First-principles data

HSE06 on r2SCAN geometries run on low-density a-InGaZnO4 (ρ = 5.53 g/cm³), O atom (bonded to 2 In and 1 Ga; 3.21 Å from the defect) at an O vacancy (charge +2; the missing O was bonded to 2 In and 1 Ga; nearest metals In at 2.4 Å, In at 2.5 Å, Ga at 2.9 Å, Ga at 3.0 Å and Zn at 3.1 Å) (remark: such values missed their lab check; a learned potential made the glass) finished: C_Q(¹⁷O) = 5.65 MHz